Calculated properties

| Crystal | Space group | Case | Method | Result |
|---|---|---|---|---|
| Sc$_{2}$MgIr$_{4}$Al | P4/mmm | - | r2SCAN | average interband ε₂ between 800 and 2500 nm 18 |
| Y$_{6}$C$_{2}$NS$_{3}$ | C2/m | - | r2SCAN | imaginary part of the interband dielectric function at 3 eV 4.3; imaginary part of the interband dielectric function at 5 eV 6.1 |
| Sr$_{2}$NiPd$_{3}$Sb$_{4}$ | P-4m2 | Mössbauer hyperfine parameters of 121Sb | r2SCAN | ⟨δ⟩ relative to InSb 0.35 mm/s |
| KCaMoCl6 | P-31c | - | r2SCAN+U+rVV10 | average QTAIM atomic volume of K 21.4 Å³; average QTAIM atomic volume of Ca 13.2 Å³; average QTAIM atomic volume of Mo 14.1 Å³; average QTAIM atomic volume of Cl 34.2 Å³ |
| Bi$_{2}$Fe$_{2}$O$_{7}$ | Fd-3m | - | r2SCAN+U | imaginary part of the interband dielectric function at 3 eV 7.2; imaginary part of the interband dielectric function at 5 eV 5.4 |
| AuSnBi$_{2}$ | P4/nmm | - | r2SCAN+rVV10 | electronic DOS at the Fermi energy 0.45 per eV per atom |
| Zr$_{2}$Ni$_{9}$In | P4/mmm | - | r2SCAN | modulus of rigidity 81.3 GPa; E-modulus 212 GPa; Poisson's ratio 0.31; crystallographic density D$_{x}$ 8.97 g/cm^3; bulk modulus under hydrostatic loading 183 GPa; elastic anisotropy index Aᵁ 0.61 |
| Y$_{3}$SnTe$_{2}$ | Immm | - | r2SCAN+rVV10 | bare plasma frequency ω$_{pl}$ 3.74 eV; root mean square (RMS) electron velocity on the Fermi surface 7.22 ×10⁵ m/s; λ × ρ$_{0}$ 25.6 ×10⁻¹⁶ Ω m²; smallest intraband plasma frequency 3.55 eV; max. plasma freq. 3.96 eV; ρλ along the most favorable axis 23.5 ×10⁻¹⁶ Ω m² |
| Sr$_{2}$MgCu$_{3}$Sb$_{4}$ | P-4m2 | - | r2SCAN | σ$_{abs}$/V for a small spherical nanoparticle in water at λ = 400–700 nm 9.8 μm²/μm³; σ$_{abs}$/V for a small spherical nanoparticle in water at λ = 700–1350 nm 9.9 μm²/μm³ |
| LaRhAs | P6$_{3}$/mmc | - | r2SCAN | imaginary part of the interband dielectric function at 0.5 eV 32; imaginary part of the interband dielectric function at 0.75 eV 24; imaginary part of the interband dielectric function at 1 eV 21; imaginary part of the interband dielectric function at 1.25 eV 19; imaginary part of the interband dielectric function at 1.5 eV 15; imaginary part of the interband dielectric function at 2 eV 12 |
| LiScGeS$_{3}$ | P2$_{1}$/m | - | r2SCAN+rVV10 | electron effective mass 1.00 m₀ |
| TlBCl$_{4}$ | P-42$_{1}$c | - | r2SCAN+rVV10 | calculated direct band gap with SOC 4.62 eV |
| LaCuGe$_{2}$ | Cmcm | - | r2SCAN | modulus of rigidity 46.9 GPa; E-modulus 119 GPa; Poisson's ratio 0.27; crystallographic density D$_{x}$ 7.17 g/cm^3; bulk modulus under hydrostatic loading 86.9 GPa; elastic anisotropy index Aᵁ 0.49 |
| Cs$_{2}$U$_{4}$Nb$_{4}$O$_{23}$ | Cm | - | r2SCAN | ⟨q$_{Bader}$⟩(Cs) 0.93 e; ⟨q$_{Bader}$⟩(U) 3.05 e; ⟨q$_{Bader}$⟩(Nb) 2.86 e; ⟨q$_{Bader}$⟩(O) -1.11 e |
| Y$_{2}$Ag$_{3}$Ga | Pmm2 | - | r2SCAN | elastic constant C$_{11}$ 86.1 GPa; elastic constant C$_{12}$ 49.1 GPa; elastic constant C$_{13}$ 48.2 GPa; elastic constant C$_{22}$ 149 GPa; elastic constant C$_{23}$ 79.9 GPa; elastic constant C$_{33}$ 144 GPa |
| Zr$_{3}$TiC$_{2}$Sb$_{2}$ | P3m1 | - | r2SCAN | unscreened Drude ħω_p 4.61 eV; lowest bare plasma energy over all polarisations 3.51 eV; lowest-energy plasmon 18.49 eV; −ε′/ε″ (633 nm) 0.15; solar absorptance of an opaque sample 43 %; visible light transmittance of a 10 nm film 30 % |